HfZr2Ta3N6 (No. 156), Ru replacing Ta (site 1 of 3), 1 out of 12 | DFT-HSE06 (remark: doubtful: it includes the strain energy of another functional's geometry) | substitution energy: 3.77 eV
α-WO3 (No. 130), Cd replacing W, 1 out of 8 | DFT-PBEsol (remark: doubtful) | substitution energy: 12.11 eV